DFT results

| crystal | space group | system | theory | calculated minimum direct energy gap [eV] |
|---|---|---|---|---|
| LaSbO$_{4}$ | Pbcn | (001) surface plane, t$_{film}$ = 7.7 Å | PBE0@PBE | 4.654 |